{"formula": "YLuO3", "sg": "No. 8", "case": "Ti-for-Lu substitution (site 2 of 3), substituted fraction x = 1/6", "xc": "DFT (r2SCAN)", "net spin moment of the cell [μB]": 1, "largest spin moment on one atom [μB]": 0.744}
{"formula": "MgAg2GeO4 (100)", "sg": "No. 82", "case": "7.5 Å thin film", "xc": "DFT (PBEsol)", "surface energy [J/m²]": 0.95}
{"formula": "orthorhombic lanthanum indium oxide", "sg": "No. 62", "case": "S-for-O substitution (4-fold site), substituted fraction x = 1/24", "xc": "hybrid DFT (HSE06)", "lattice constant a [Å]": 5.918, "lattice constant b [Å]": 8.448, "lattice constant c [Å]": 5.763, "mean distance from the doped site to its 4 nearest neighbours [Å]": 2.602, "change in volume per atom [%]": 2.946}
{"formula": "chromium silicon tritelluride", "sg": "No. 148", "case": "sheet, 2-layer-thick film", "xc": "r²SCAN+D3(BJ)", "ionization potential [eV]": 5.20}
{"formula": "Mn3CoSi4", "sg": "No. 146", "xc": "DFT (r2SCAN)", "density of states within about 0.4 eV of the Fermi level [states/eV per atom]": 0.482, "spin polarisation near the Fermi level [%]": -48.80, "largest spin moment on one atom [μB]": 2.171}
{"formula": "TiMo2S5Se", "sg": "Cm", "case": "sheet, 2 layers", "xc": "HSE06+D3(BJ)", "calculated smallest direct gap [eV]": 0.551}
{"formula": "TiMo2Si3Ge3", "sg": "No. 5", "xc": "hybrid DFT (HSE06)", "calculated band gap [eV]": 0.00}
{"formula": "Pt5PdTe12", "sg": "C2/m", "case": "Se substituting for Te (site 1 of 4), 1 in 24", "xc": "optB88-vdW", "density of states within about 0.4 eV of the Fermi level [states/eV per atom]": 0.388}
{"formula": "W2CoNi (010)", "sg": "No. 12", "case": "5.5 Å thin film", "xc": "hybrid DFT (HSE06)", "remark": "doubtful: it includes the strain energy of another functional's geometry", "surface energy [J/m²]": 1.96}
{"formula": "powellite (calcium molybdenum oxide)", "case": "Er-for-Mo substitution, substituted fraction x = 1/8", "xc": "DFT (PBEsol)", "net spin moment of the cell [μB]": 6, "largest spin moment on one atom [μB]": 3.134}
{"formula": "Ti2Ir2SiGe", "sg": "No. 31", "xc": "hybrid DFT (HSE06)", "formation energy [eV per atom]": -1.00}
{"formula": "SrIn2SnO6", "sg": "No. 146", "case": "Rb-for-Sr substitution, substituted fraction x = 1/4", "xc": "optB88-vdW", "net spin moment of the cell [μB]": 1, "largest spin moment on one atom [μB]": 0.155}
{"formula": "Y6GaBi2", "sg": "No. 189", "case": "neutral Ga self-interstitial, 27-atom supercell, referenced to the pure elements", "xc": "hybrid DFT (HSE06)", "remark": "doubtful: it includes the strain energy of another functional's geometry", "formation energy [eV]": -0.33}
{"formula": "CdMg3Te4", "sg": "Pmm2", "xc": "optB88-vdW", "hole mass (harmonic mean over directions) [m_e]": 0.416}
{"formula": "Ti2WMoC4 (010)", "sg": "No. 12", "case": "7.6 Å thin film", "xc": "DFT (r2SCAN)", "mean distance to the nearest neighbour [Å]": 2.084, "distance between the film's outermost nuclei [Å]": 6.227, "shortest distance between two atoms [Å]": 2.003}
{"formula": "Ti2CuH2 (100)", "sg": "No. 139", "case": "9.3 Å thin film", "xc": "hybrid DFT (HSE06)", "calculated band gap [eV]": 0.00}
{"formula": "MgHf12Al3", "sg": "P4/mmm", "case": "neutral Hf vacancy (site 2 of 5), 32-atom cell, from the pure elements", "xc": "PET-MAD-S 1.6 (machine-learned potential)", "formation energy [eV]": 2.21}
{"formula": "Ti4AlGeN2 (11-20)", "sg": "No. 187", "case": "4.5 Å thin film", "xc": "DFT (PBEsol)", "density of states within about 0.2 eV of the Fermi level [states/eV per atom]": 0.720}
{"formula": "MgZn6O7", "sg": "No. 119", "case": "Al-for-Zn substitution (site 1 of 3), x_Al = 8.33%", "xc": "optB86b-vdW", "calculated widest gap near the Fermi level [eV]": 0.652, "calculated gap between filled and empty levels [eV]": 0.000}
{"formula": "MgMnTeSe", "sg": "No. 25", "xc": "DFT (r2SCAN)", "largest spin moment on one atom [μB]": 4.334, "energy of mixing from MgMnTe2 and MgMnSe2 in the P-4m2 structure [meV/atom]": 16.69}
{"formula": "Zr3VN", "sg": "C2/m", "xc": "DFT (PBEsol)", "volume [Å³ per atom]": 17.2}
{"formula": "BaRhTeO6", "sg": "No. 149", "xc": "MACE-MPA-0 (machine-learned potential)", "bulk modulus [GPa]": 86}
{"formula": "Ag3Al", "sg": "No. 12", "case": "Cd-for-Al substitution, substituted fraction x = 1/8", "xc": "DFT (PBEsol)", "substitution energy [eV]": 0.13}
{"formula": "ordered Al0.5Ga0.5N (11-20)", "sg": "No. 156", "case": "6.3 Å thin film", "xc": "rSCAN", "electron affinity [eV]": 3.47}
{"formula": "In5AlP4Sb2", "sg": "No. 25", "xc": "DD-r²SCANH", "calculated widest gap near the Fermi level [eV]": 0.868, "calculated gap between filled and empty levels [eV]": 0.868}
{"formula": "Na2Ti6O13", "sg": "C2/m", "case": "neutral O vacancy (site 2 of 7), 42-atom cell", "xc": "DFT (PBEsol)", "remark": "doubtful: the moment doesn't fit the electron count, so bands are partly filled on this k-mesh", "net spin moment of the cell [μB]": 1.333, "largest spin moment on one atom [μB]": 0.278}
{"formula": "Y8Ti", "sg": "I4/mmm", "case": "(101) surface, 8.8 Å film", "xc": "r²SCAN+D3(BJ)-ATM+SOC", "density of states within about 0.2 eV of the Fermi level [states/eV per atom]": 1.629}
{"formula": "Sr3Al2Ge4", "sg": "No. 12", "case": "Tl-for-Al substitution, substituted fraction x = 1/6", "xc": "hybrid DFT (HSE06)", "remark": "doubtful: it includes the strain energy of another functional's geometry", "substitution energy [eV]": 1.01}
{"formula": "Fe2AlSi (110)", "sg": "No. 123", "case": "15.7 Å thin film", "xc": "DFT (r2SCAN)", "surface energy [J/m²]": 1.90}
{"formula": "Y2SnN", "sg": "No. 166", "xc": "MACE-MPA-0 (machine-learned potential)", "lowest optical phonon at the zone centre (negative if imaginary) [cm⁻¹]": 67.79}
{"formula": "SCOC", "sg": "No. 139", "case": "I-for-Cl substitution, substituted fraction x = 1/10", "xc": "DFT (r2SCAN)", "lattice constant a [Å]": 3.950, "lattice constant c [Å]": 16.71, "mean distance from the doped site to its 14 nearest neighbours [Å]": 3.528, "change in volume per atom [%]": 5.431}
{"formula": "Mn2FeB2 (101)", "sg": "No. 127", "case": "6.4 Å thin film", "xc": "DFT (PBEsol)", "net magnetic moment [μB per atom]": 0.99}